Computed values

Q: What does HSE06 give for La on Hf's site next to Si on Hf's site in monoclinic HfO2 in P21/c (charge 0, spin 1/2, about C1 symmetry, nucleus: Hf with 7 O at 2.04 to 2.23 Å, 2.17 Å from the atom with the most spin) (remark: a lower, rearranged state exists; the isotropic part lacks core polarization)?
A: The ¹⁷⁷Hf HFC principal value Aii (lowest in magnitude) is -9.44 MHz, the intermediate-magnitude principal value of the ¹⁷⁷Hf hyperfine tensor is -9.67 MHz and the largest-magnitude principal value of the ¹⁷⁷Hf hyperfine tensor is -11.1 MHz.

Q: What does r²SCAN+rVV10 give for the etch step (*O)3SiCl + HF(g) + H2O(g) → (*O)2SiClF + *OH + H2O(g) (HF breaking the Si-O back bond, with H2O as the proton's relay) on (101) face of low cristobalite (SiO2) bearing 4.9 Cl atoms per nm² (1.63 nm² surface cell) (remark: charges from the smooth valence density)?
A: The partial charge (Bader) on the reacting silicon at the transition state is 3.19 e and the partial charge (Bader) on the reacting fluorine at the transition state is -0.84 e.